First-principles data

Ba5P4 (Cmce, no. 64)
functional: HSE06
calculated widest band gap in the vicinity of the Fermi level: 1.599 eV
calculated occupied-unoccupied gap: 1.599 eV

MnTe2 (Pa-3, no. 205), (001)-oriented surface, 12.6 Å film
functional: BLYP
E_vac − E_F: 4.07 eV

CaAu2AgAl2 (P-3m1)
functional: PBEsol
elastic tensor component C33: 61.73 GPa
elastic tensor component C44: 34.68 GPa
VRH Poisson's ratio: 0.293
longitudinal wave speed c_L in a polycrystal: 3.730 km/s
speed of sound (shear waves, polycrystal): 2.018 km/s
elastic-constant Debye temperature T_D: 251.0 K

Nb2AlC MAX phase (P63/mmc), Sb substituting for Al, 1 in 8
functional: PBEsol+DMFT
largest long-lived d-shell local moment in the paramagnetic state: 0.093 μ_B
instantaneous d-shell moment (maximum over sites): 1.701 μ_B

CoNi2Cu (R-3m, no. 166), (11-20)-oriented surface, 7.4 Å film
functional: r2SCAN+rVV10
E_vac − E_F: 4.38 eV

Ni2Fe2Pd3 (Cm)
functional: PBEsol
electronic density of states near the Fermi level (within about 0.4 eV): 1.165 states/eV per atom
degree of spin polarisation around E_F: -50.71 %
largest local magnetic moment (spin contribution): 2.929 μ_B

Mg3HfZr2Ni3 (Amm2)
functional: HSE06
cell volume per atom: 17.1 Å3/atom

Zr2CuAl5 (Pbam, no. 55), Hf dopant on a Zr site, 1 in 8
functional: r2SCAN+SOC
electronic density of states near the Fermi level (within about 0.4 eV): 0.251 states/eV per atom

zircon LuVO4, S dopant on an O site, 1 in 24
functional: HSE06
a: 7.119 Å
c: 6.255 Å
avg. dopant–NN distance: 2.046 Å
change in average atomic volume: 3.104 %

SrBiO3, (11-20)-oriented film, about 12 Å thick (on the ordered crystal's own axes), with Se for the outermost O
functional: PBEsol
VBM depth below vacuum: 6.15 eV

Ca3FeN3 (Cmcm), (001) surface, 12.4 Å film
functional: HISS
magnetization M: 0.43 μB/atom

MnRh2Ga (Fm-3m, no. 225), Cu dopant on a Mn site, 1 in 8
functional: optPBE-vdW
remark: doubtful: it includes the strain energy of another functional's geometry
substitution energy E_sub: 0.59 eV

Cd5HgO6 (C2/m, no. 12), Zn dopant on a Cd site (site 2 of 3), 1 in 15
functional: PBEsol
substitution energy E_sub: -0.19 eV

BaCaSnP2 (Cmc21, no. 36)
functional: r2SCAN
cell volume per atom: 28.5 Å3/atom

HfTi4C2N3 (C2/m, no. 12), (001)-oriented surface, 4.8 Å film
functional: r2SCAN
E_vac − E_F: 3.93 eV

TaAl (P63/mmc, no. 194), (10-10)-oriented surface, 12.6 Å film
functional: TM
electronic density of states near the Fermi level (within about 0.2 eV): 0.572 states/eV per atom